At the hybrid DFT (HSE06) level, Ta_Hf in hafnium dioxide [Pca21] (charge -1, spin 1, about C1 symmetry, nucleus: O with 3 Hf at 2.14 to 2.20 Å and 1 Ta at 2.17 Å, 2.17 Å from the atom with the most spin) (remark: the electron may be partly the host's own) shows a ¹⁷O principal hyperfine coupling constant (smallest in magnitude) of -0.51 MHz, a ¹⁷O principal hyperfine coupling constant (middle by magnitude) of 1.07 MHz, an oxygen-17 hyperfine interaction tensor eigenvalue farthest from zero of 4.51 MHz and an A_iso^core(¹⁷O) of 0.91 MHz.